Simulation summary

When TlNiMg4 (I422, no. 97) is calculated with PBEsol, the density of electronic states g(E) within roughly 0.2 eV on either side of the Fermi level is 0.400 states/eV per atom.

We ran r2SCAN on epsilon-TiO (-2.4% biaxial strain in (10-10), no Poisson relaxation) and found that its density of electronic states g(E) within roughly 0.2 eV on either side of the Fermi level is 0.100 states/eV per atom, its energy difference ΔE with respect to the unstrained lattice is 22.14 meV atom⁻¹ and its avg. in-plane stress (+ = tension) is -15.17 GPa.

When NiSi2 (I4/mcm) is calculated with MS1, the density of electronic states g(E) within roughly 0.2 eV on either side of the Fermi level is 0.275 states/eV per atom.

We ran LDA (VWN) on AuVTi2 (P4/mmm, no. 123) (remark: doubtful: the average over energy may be far from the value at the Fermi level itself, and can even change the other way) and found that its density of electronic states g(E) within roughly 0.2 eV on either side of the Fermi level is 1.091 states/eV per atom.